Calculated properties

isolated neutral Mn–Ni atom pair, different orbitals for different spins, lowest state found by scalar-relativistic r2SCAN => total spin squared ⟨S²⟩ at an interatomic distance of 0.6 Å 8.75, total spin squared ⟨S²⟩ at an interatomic distance of 0.7 Å 3.78, total spin squared ⟨S²⟩ at an interatomic distance of 0.8 Å 3.78, total spin squared ⟨S²⟩ at an interatomic distance of 0.9 Å 0.94, total spin squared ⟨S²⟩ at an interatomic distance of 1 Å 0.81, total spin squared ⟨S²⟩ at an interatomic distance of 1.1 Å 0.76
isolated neutral Si–Se atom pair, different orbitals for different spins, lowest state found by scalar-relativistic r2SCAN => total spin squared ⟨S²⟩ at an interatomic distance of 0.5 Å 2.01, total spin squared ⟨S²⟩ at an interatomic distance of 0.6 Å 2.01, total spin squared ⟨S²⟩ at an interatomic distance of 0.7 Å 0.00, total spin squared ⟨S²⟩ at an interatomic distance of 0.8 Å 0.00, total spin squared ⟨S²⟩ at an interatomic distance of 0.9 Å 0.00, total spin squared ⟨S²⟩ at an interatomic distance of 1 Å 0.00
an isolated pair of neutral Se and W atoms, lowest electronic state found, spin-unrestricted by scalar-relativistic r2SCAN => total spin squared ⟨S²⟩ at an interatomic distance of 0.8 Å 0.00, total spin squared ⟨S²⟩ at an interatomic distance of 0.9 Å 0.00, total spin squared ⟨S²⟩ at an interatomic distance of 1 Å 0.00, total spin squared ⟨S²⟩ at an interatomic distance of 1.1 Å 0.00, total spin squared ⟨S²⟩ at an interatomic distance of 1.2 Å 2.01, total spin squared ⟨S²⟩ at an interatomic distance of 1.3 Å 1.01
an isolated pair of neutral Na and Bi atoms, lowest electronic state found, spin-unrestricted by scalar-relativistic r2SCAN => total spin squared ⟨S²⟩ at an interatomic distance of 0.25 Å 0.24, total spin squared ⟨S²⟩ at an interatomic distance of 0.3 Å 0.00, total spin squared ⟨S²⟩ at an interatomic distance of 0.35 Å 0.00, total spin squared ⟨S²⟩ at an interatomic distance of 0.4 Å 0.00, total spin squared ⟨S²⟩ at an interatomic distance of 0.45 Å 0.00, total spin squared ⟨S²⟩ at an interatomic distance of 0.5 Å 0.00
isolated neutral Si–Cr atom pair, different orbitals for different spins, lowest state found by scalar-relativistic r2SCAN => total spin squared ⟨S²⟩ at an interatomic distance of 1 Å 2.01, total spin squared ⟨S²⟩ at an interatomic distance of 1.1 Å 6.01, total spin squared ⟨S²⟩ at an interatomic distance of 1.2 Å 6.05, total spin squared ⟨S²⟩ at an interatomic distance of 1.3 Å 6.06, total spin squared ⟨S²⟩ at an interatomic distance of 1.4 Å 6.09, total spin squared ⟨S²⟩ at an interatomic distance of 1.5 Å 6.15
an isolated pair of neutral Pd and W atoms, lowest electronic state found, spin-unrestricted by scalar-relativistic r2SCAN => total spin squared ⟨S²⟩ at an interatomic distance of 0.4 Å 6.01, total spin squared ⟨S²⟩ at an interatomic distance of 0.45 Å 6.01, total spin squared ⟨S²⟩ at an interatomic distance of 0.5 Å 6.01, total spin squared ⟨S²⟩ at an interatomic distance of 0.6 Å 12, total spin squared ⟨S²⟩ at an interatomic distance of 0.7 Å 12, total spin squared ⟨S²⟩ at an interatomic distance of 0.8 Å 6.18
isolated neutral O–Zr atom pair, different orbitals for different spins, lowest state found by scalar-relativistic r2SCAN => total spin squared ⟨S²⟩ at an interatomic distance of 1 Å 2.00, total spin squared ⟨S²⟩ at an interatomic distance of 1.1 Å 2.00, total spin squared ⟨S²⟩ at an interatomic distance of 1.2 Å 2.00, total spin squared ⟨S²⟩ at an interatomic distance of 1.3 Å 2.00, total spin squared ⟨S²⟩ at an interatomic distance of 1.4 Å 2.01, total spin squared ⟨S²⟩ at an interatomic distance of 1.5 Å 2.01
isolated neutral Li–Hf atom pair, different orbitals for different spins, lowest state found by scalar-relativistic r2SCAN => total spin squared ⟨S²⟩ at an interatomic distance of 1.5 Å 0.86, total spin squared ⟨S²⟩ at an interatomic distance of 1.6 Å 0.86, total spin squared ⟨S²⟩ at an interatomic distance of 1.8 Å 3.86, total spin squared ⟨S²⟩ at an interatomic distance of 2 Å 3.86, total spin squared ⟨S²⟩ at an interatomic distance of 2.2 Å 3.85, total spin squared ⟨S²⟩ at an interatomic distance of 2.4 Å 3.83
an isolated pair of neutral Ar and Tc atoms, lowest electronic state found, spin-unrestricted by scalar-relativistic r2SCAN => total spin squared ⟨S²⟩ at an interatomic distance of 2 Å 8.77, total spin squared ⟨S²⟩ at an interatomic distance of 2.2 Å 8.77, total spin squared ⟨S²⟩ at an interatomic distance of 2.4 Å 8.77, total spin squared ⟨S²⟩ at an interatomic distance of 2.6 Å 8.77, total spin squared ⟨S²⟩ at an interatomic distance of 2.8 Å 8.76, total spin squared ⟨S²⟩ at an interatomic distance of 3 Å 8.76
an isolated pair of neutral Ne and Cu atoms, lowest electronic state found, spin-unrestricted by scalar-relativistic r2SCAN => total spin squared ⟨S²⟩ at an interatomic distance of 0.15 Å 0.75, total spin squared ⟨S²⟩ at an interatomic distance of 0.2 Å 0.76, total spin squared ⟨S²⟩ at an interatomic distance of 0.25 Å 0.76, total spin squared ⟨S²⟩ at an interatomic distance of 0.3 Å 0.76, total spin squared ⟨S²⟩ at an interatomic distance of 0.35 Å 0.76, total spin squared ⟨S²⟩ at an interatomic distance of 0.4 Å 0.76
isolated neutral Be–Ti atom pair, different orbitals for different spins, lowest state found by scalar-relativistic r2SCAN => total spin squared ⟨S²⟩ at an interatomic distance of 0.3 Å 0.00, total spin squared ⟨S²⟩ at an interatomic distance of 0.35 Å 0.00, total spin squared ⟨S²⟩ at an interatomic distance of 0.4 Å 0.00, total spin squared ⟨S²⟩ at an interatomic distance of 0.45 Å 0.00, total spin squared ⟨S²⟩ at an interatomic distance of 0.5 Å 0.00, total spin squared ⟨S²⟩ at an interatomic distance of 0.6 Å 0.00
an isolated pair of neutral Al and V atoms, lowest electronic state found, spin-unrestricted by scalar-relativistic r2SCAN => total spin squared ⟨S²⟩ at an interatomic distance of 1.6 Å 2.22, total spin squared ⟨S²⟩ at an interatomic distance of 1.8 Å 12.01, total spin squared ⟨S²⟩ at an interatomic distance of 2 Å 12.01, total spin squared ⟨S²⟩ at an interatomic distance of 2.2 Å 12.01
isolated neutral B–Mo atom pair, different orbitals for different spins, lowest state found by scalar-relativistic r2SCAN => total spin squared ⟨S²⟩ at an interatomic distance of 1.5 Å 1.06, total spin squared ⟨S²⟩ at an interatomic distance of 1.6 Å 3.78
isolated neutral P–Co atom pair, different orbitals for different spins, lowest state found by scalar-relativistic r2SCAN => total spin squared ⟨S²⟩ at an interatomic distance of 1.8 Å 6.03, total spin squared ⟨S²⟩ at an interatomic distance of 2 Å 6.06
an isolated pair of neutral H and Pb atoms, lowest electronic state found, spin-unrestricted by scalar-relativistic r2SCAN => total spin squared ⟨S²⟩ at an interatomic distance of 0.3 Å 3.75, total spin squared ⟨S²⟩ at an interatomic distance of 0.35 Å 3.75, total spin squared ⟨S²⟩ at an interatomic distance of 0.4 Å 3.75, total spin squared ⟨S²⟩ at an interatomic distance of 0.45 Å 3.75, total spin squared ⟨S²⟩ at an interatomic distance of 0.5 Å 3.75, total spin squared ⟨S²⟩ at an interatomic distance of 0.6 Å 3.75
isolated neutral Ar–Fe atom pair, different orbitals for different spins, lowest state found by scalar-relativistic r2SCAN => total spin squared ⟨S²⟩ at an interatomic distance of 0.2 Å 0.00, total spin squared ⟨S²⟩ at an interatomic distance of 0.25 Å 0.00, total spin squared ⟨S²⟩ at an interatomic distance of 0.3 Å 0.00, total spin squared ⟨S²⟩ at an interatomic distance of 0.35 Å 0.00, total spin squared ⟨S²⟩ at an interatomic distance of 0.4 Å 0.00, total spin squared ⟨S²⟩ at an interatomic distance of 0.45 Å 0.00
isolated neutral As–Os atom pair, different orbitals for different spins, lowest state found by scalar-relativistic r2SCAN => total spin squared ⟨S²⟩ at an interatomic distance of 1.4 Å 0.76, total spin squared ⟨S²⟩ at an interatomic distance of 1.5 Å 0.76, total spin squared ⟨S²⟩ at an interatomic distance of 1.6 Å 0.76, total spin squared ⟨S²⟩ at an interatomic distance of 1.8 Å 0.77, total spin squared ⟨S²⟩ at an interatomic distance of 2 Å 0.82
isolated neutral Cr–Ge atom pair, different orbitals for different spins, lowest state found by scalar-relativistic r2SCAN => total spin squared ⟨S²⟩ at an interatomic distance of 2 Å 7.01, total spin squared ⟨S²⟩ at an interatomic distance of 2.2 Å 6.82
an isolated pair of neutral Te and W atoms, lowest electronic state found, spin-unrestricted by scalar-relativistic r2SCAN => total spin squared ⟨S²⟩ at an interatomic distance of 0.4 Å 2.01, total spin squared ⟨S²⟩ at an interatomic distance of 0.45 Å 1.06, total spin squared ⟨S²⟩ at an interatomic distance of 0.5 Å 2.00, total spin squared ⟨S²⟩ at an interatomic distance of 0.6 Å 0.00, total spin squared ⟨S²⟩ at an interatomic distance of 0.7 Å 0.00, total spin squared ⟨S²⟩ at an interatomic distance of 0.8 Å 0.00
an isolated pair of neutral Al and Pt atoms, lowest electronic state found, spin-unrestricted by scalar-relativistic r2SCAN => total spin squared ⟨S²⟩ at an interatomic distance of 0.6 Å 3.76, total spin squared ⟨S²⟩ at an interatomic distance of 0.7 Å 3.76, total spin squared ⟨S²⟩ at an interatomic distance of 0.8 Å 3.76, total spin squared ⟨S²⟩ at an interatomic distance of 0.9 Å 3.76, total spin squared ⟨S²⟩ at an interatomic distance of 1 Å 3.76, total spin squared ⟨S²⟩ at an interatomic distance of 1.1 Å 0.75
isolated neutral O–Tc atom pair, different orbitals for different spins, lowest state found by scalar-relativistic r2SCAN => total spin squared ⟨S²⟩ at an interatomic distance of 0.15 Å 3.75, total spin squared ⟨S²⟩ at an interatomic distance of 0.2 Å 0.75, total spin squared ⟨S²⟩ at an interatomic distance of 0.25 Å 0.75, total spin squared ⟨S²⟩ at an interatomic distance of 0.3 Å 0.75, total spin squared ⟨S²⟩ at an interatomic distance of 0.35 Å 0.75, total spin squared ⟨S²⟩ at an interatomic distance of 0.4 Å 0.75
isolated neutral Rb–Lu atom pair, different orbitals for different spins, lowest state found by scalar-relativistic r2SCAN => total spin squared ⟨S²⟩ at an interatomic distance of 0.8 Å 0.00, total spin squared ⟨S²⟩ at an interatomic distance of 0.9 Å 0.00, total spin squared ⟨S²⟩ at an interatomic distance of 1 Å 0.00, total spin squared ⟨S²⟩ at an interatomic distance of 1.1 Å 2.01, total spin squared ⟨S²⟩ at an interatomic distance of 1.2 Å 1.01, total spin squared ⟨S²⟩ at an interatomic distance of 1.3 Å 1.01
isolated neutral He–Tc atom pair, different orbitals for different spins, lowest state found by scalar-relativistic r2SCAN => total spin squared ⟨S²⟩ at an interatomic distance of 2.2 Å 8.76, total spin squared ⟨S²⟩ at an interatomic distance of 2.4 Å 8.76, total spin squared ⟨S²⟩ at an interatomic distance of 2.6 Å 8.76
an isolated pair of neutral K and Rh atoms, lowest electronic state found, spin-unrestricted by scalar-relativistic r2SCAN => total spin squared ⟨S²⟩ at an interatomic distance of 0.6 Å 0.00, total spin squared ⟨S²⟩ at an interatomic distance of 0.7 Å 0.00, total spin squared ⟨S²⟩ at an interatomic distance of 0.8 Å 0.00, total spin squared ⟨S²⟩ at an interatomic distance of 0.9 Å 0.00, total spin squared ⟨S²⟩ at an interatomic distance of 1 Å 0.00, total spin squared ⟨S²⟩ at an interatomic distance of 1.1 Å 0.00